[r2SCAN+rVV10] Rb2Ni3Se4 in Fmmm: formation energy = -0.7 eV/atom
[DFT-r2SCAN] EuPtSb (europium platinum antimonide) in No. 62: D(EF) with spin-orbit interaction = 1.12 per eV per atom